Calculated properties

CaIrO3-type magnesium metagermanate, Fe_Ge defect, 25% Fe; MS1; total spin magnetic moment of the cell 2 μ_B; largest local spin magnetic moment μ_spin 1.703 μ_B
ordered MoS1.5Te0.5 in Pmc21, Mo_Te (q = 0) defect, 24-atom cell; optB86b-vdW; total spin magnetic moment of the cell 2.001 μ_B; largest local spin magnetic moment μ_spin 1.769 μ_B
La2GeI2 in R-3m, As substituting for Ge, 1 in 7; DD-RSH-CAM (remark: doubtful); total spin magnetic moment of the cell 1 μ_B
calcium orthogermanate in Fddd, B_Ge defect, 1 in 4; r2SCAN+D3(BJ); total spin magnetic moment of the cell 1 μ_B; largest local spin magnetic moment μ_spin 0.193 μ_B
Rb4PbBr6 in R-3c, neutral Rb vacancy (6-fold site), 44-atom cell; HSE06; total spin magnetic moment of the cell 1 μ_B; largest local spin magnetic moment μ_spin 0.082 μ_B
Rb2PoBr6 in I4/m, Te_Br defect (3-fold site), 1 in 24; TASK; total spin magnetic moment of the cell 1.005 μ_B; largest local spin magnetic moment μ_spin 0.536 μ_B
K4Cu2AsSb in Amm2, Ge_As defect, 1 in 4; r²SCAN; total spin magnetic moment of the cell 1 μ_B; largest local spin magnetic moment μ_spin 0.169 μ_B
Cu2InBS4 in I-4, Sb_S defect, 1 in 20; PBEsol+D3(BJ); total spin magnetic moment of the cell 0.945 μ_B; largest local spin magnetic moment μ_spin 0.146 μ_B
pilsenite (Bi4Te3) in R-3m, Ti substituting for Bi (3-fold site), 1 in 16; PBEsol (remark: doubtful); total spin magnetic moment of the cell 0.453 μ_B; largest local spin magnetic moment μ_spin 0.241 μ_B
Zr2TiSiO8 in Cmm2, Bi_Zr defect (site 1 of 2), 1 in 8; AM05; total spin magnetic moment of the cell 0.986 μ_B; largest local spin magnetic moment μ_spin 0.176 μ_B
MgCd2HgS4 in I-42m, P_S defect, 1 in 16; PBEsol0 (remark: doubtful); total spin magnetic moment of the cell 1 μ_B; largest local spin magnetic moment μ_spin 0.379 μ_B
Mg2Cd2ZnTe5 in Cm, Sb_Te defect (site 1 of 5), 1 in 15; LDA (remark: doubtful: the moment doesn't fit the electron count, so bands are partly filled on this k-mesh); total spin magnetic moment of the cell 0.556 μ_B; largest local spin magnetic moment μ_spin 0.099 μ_B
ordered MgS0.25Te0.75 in Pmm2, P_S defect, 1 in 4; BLYP; total spin magnetic moment of the cell 0.995 μ_B; largest local spin magnetic moment μ_spin 0.276 μ_B
In2AlPAs2 in P3m1, Si_As defect (site 3 of 4), 1 in 16; HSE06 (remark: doubtful: a missing or small moment may come from starting with too little spin, or none); total spin magnetic moment of the cell 0.000 μ_B; largest local spin magnetic moment μ_spin 0.000 μ_B
Si2CN4 in Aea2, Mn_Si defect, 12.5% Mn; AK13; total spin magnetic moment of the cell 3 μ_B; largest local spin magnetic moment μ_spin 2.875 μ_B
SiSTe in P-1, Sb substituting for Si, 1 in 12; HSE06+D3(BJ) (remark: doubtful); total spin magnetic moment of the cell 1 μ_B
β-yttrium disilicate in C2/m, Cu_Si defect, 1 in 6; PBEsol; total spin magnetic moment of the cell 3 μ_B; largest local spin magnetic moment μ_spin 1.043 μ_B
H2FePO5 in C2/c, N_O defect (next to 2 H), 3.33% N; r²SCAN (remark: not the ground state; doubtful: the cell isn't fully relaxed); total spin magnetic moment of the cell 29 μ_B; largest local spin magnetic moment μ_spin 4.070 μ_B
AgC4NH3I in P-1, Ga substituting for C (site 3 of 4), 1 in 16; rVV10; total spin magnetic moment of the cell 1 μ_B; largest local spin magnetic moment μ_spin 0.182 μ_B
BeCu2Cl4 in I-42m, V_Cl (q = 0) defect, 35-atom cell; r²SCAN; total spin magnetic moment of the cell 1 μ_B; largest local spin magnetic moment μ_spin 0.147 μ_B
GaAl4B3P8 in Cm, V_P (q = 0) defect (site 5 of 6), 32-atom cell; PBEsol (remark: doubtful); total spin magnetic moment of the cell 0.157 μ_B; largest local spin magnetic moment μ_spin 0.033 μ_B
GaAl6Sb7 in R3m, neutral Sb vacancy (site 6 of 7), 42-atom cell; r²SCAN; total spin magnetic moment of the cell 1 μ_B; largest local spin magnetic moment μ_spin 0.148 μ_B
β-indium monoselenide in P63/mmc, W_Se defect, 1 in 16; revTPSS; total spin magnetic moment of the cell 2 μ_B; largest local spin magnetic moment μ_spin 1.467 μ_B
WMoSTe3 in Cm, As_Te defect (site 1 of 3), 1 in 12; GAM (remark: doubtful: the moment doesn't fit the electron count, so bands are partly filled on this k-mesh); total spin magnetic moment of the cell 0.602 μ_B; largest local spin magnetic moment μ_spin 0.119 μ_B
stannite CZTS, Cr_Cu defect, 1 in 8; r2SCAN+rVV10; total spin magnetic moment of the cell 4.926 μ_B; largest local spin magnetic moment μ_spin 3.756 μ_B
ZrFeZn4 in F-43m, V_Zr (q = 0) defect, 24-atom cell; SCAN (remark: doubtful: the moment doesn't fit the electron count, so bands are partly filled on this k-mesh); total spin magnetic moment of the cell 6.248 μ_B; largest local spin magnetic moment μ_spin 2.677 μ_B
Ba2AuO2Cl in R-3m, V_Ba (q = 0) defect, 42-atom cell; LDA; total spin magnetic moment of the cell 2 μ_B; largest local spin magnetic moment μ_spin 0.178 μ_B
alpha-Si3N4 in P31c, Li substituting for Si (site 1 of 2), 1 in 24; r²SCAN (remark: doubtful: the cell isn't fully relaxed); total spin magnetic moment of the cell 3 μ_B; largest local spin magnetic moment μ_spin 0.520 μ_B
Rb2Cu2TiS4 in P42/mcm, vanadium substitutional on Ti, 1 in 4; r²SCAN; total spin magnetic moment of the cell 1 μ_B; largest local spin magnetic moment μ_spin 0.957 μ_B
GaAl5P2As4 in P3m1, neutral Al-on-P antisite (next to 4 Al), 48-atom cell; PBEsol+D3 (remark: doubtful); total spin magnetic moment of the cell 0.122 μ_B; largest local spin magnetic moment μ_spin 0.012 μ_B
KH3Cu2Se2O10 in C2/m, V_Cu (q = 0) defect, 36-atom cell; OFR2; total spin magnetic moment of the cell 1 μ_B; largest local spin magnetic moment μ_spin 0.646 μ_B
Ca2LaTaO6 in R-3, La_Ca (q = 0) defect, 30-atom cell; r2SCAN+D3(BJ)-ATM; total spin magnetic moment of the cell 1 μ_B; largest local spin magnetic moment μ_spin 0.371 μ_B